Simulation summary

Q: What does LDA give for the (11-20) Zn4CdS5 surface (R3m, No. 160) (7.7 Å slab)?
A: The electron affinity (EA) is 3.84 eV.

Q: What does LDA give for the (110) face of gallium antimonide (GaSb) (17.1 Å slab)?
A: The electron affinity (EA) is 4.25 eV.
Measurements on it find an electron affinity of 4.06 eV (single crystal, (110) face, photoelectric threshold minus gap).

Task: estimate the r²SCAN result for a slab cut parallel to the (10-10) plane of magnesium telluride (MgTe) (≈7 Å thick, Te → S substitution at the outermost Te sites).
Answer: electron affinity (EA) 3.57 eV

Task: estimate the GGA-PBEsol result for the (10-10) 2H-NbLiS2 surface (5.8 Å slab).
Answer: electron affinity (EA) 4.51 eV

Task: estimate the HSE06@PBE result for the (100) face of rubidium trisulfide (Rb2S3) (Cmc21, No. 36) (11.0 Å slab).
Answer: electron affinity (EA) 2.71 eV

Task: estimate the GGA-PBE result for the (100) surface of TiO2(B) (C2/m) (11.7 Å film).
Answer: electron affinity (EA) 4.72 eV
As measured, TiO2 (rutile, P42/mnm) has an electron affinity of 4 eV.

Task: estimate the GGA-PBEsol result for the (11-20) face of silver bismuth sulfide (AgBiS2) (R-3m, No. 166) (8.0 Å slab).
Answer: electron affinity (EA) 3.97 eV

Task: estimate the GGA-PBEsol result for the (11-20) CdHg4SeTe4 surface (R3m, No. 160) (4.6 Å slab).
Answer: electron affinity (EA) 3.77 eV

Task: estimate the r²SCAN result for the (100) AlGa2As3 surface (Imm2, No. 44) (8.0 Å slab).
Answer: electron affinity (EA) 3.99 eV

Q: What does r²SCAN give for the (11-20) surface of SrZn2Sb2 (P-3m1) (6.7 Å film)?
A: The electron affinity (EA) is 3.21 eV.

Q: What does LDA give for the (010) surface of CsI3 (Pnma) (6.8 Å film)?
A: The electron affinity (EA) is 4.15 eV.

Task: estimate the AM05 result for a 2D sheet of GaInAl2Se4 (remark: doubtful).
Answer: electron affinity (EA) 3.80 eV

Task: estimate the GGA-PBE result for a 2D sheet of Ge4H (H → Br in the outermost H layer).
Answer: electron affinity (EA) 5.25 eV

Q: What does r²SCAN give for the (100) o-hafnium oxide surface (Pca21, No. 29) (10.5 Å slab)?
A: The electron affinity (EA) is 2.81 eV.
As measured, HfO2 (phase not stated) has an electron affinity of 2.5 eV.

Task: estimate the GGA-PBE result for a 2D sheet of indium sulfide (In2S3).
Answer: electron affinity (EA) 5.75 eV

Q: What does LAK give for the (10-10) wurtzite indium antimonide surface (8.1 Å slab)?
A: The electron affinity (EA) is 3.74 eV.
Experiment gives InSb (F-43m) an electron affinity of 4.69 eV.